Ba2PtAu3In4 (P-4m2)
functional: r²SCAN
field gradient Vzz (Pt): 15.6 ×10²¹ V/m²
field gradient's asymmetry (Pt): 0.00